{"compound": "Al₅Co₂Hf", "space_group": "I4/mmm", "method": "DFT-r2SCAN", "formation enthalpy [eV/atom]": -0.48}